1. ZnSTe (Te content 68.75%)/InAsP (P content 87.5%) heterostructure, strained to InP (110): HSE06 + SOC (remark: this method failed a lab check: barrier for electrons) conduction band step from ZnS₀.₃₁₂₅Te₀.₆₈₇₅ to InAs₀.₁₂₅P₀.₈₇₅ -0.574 eV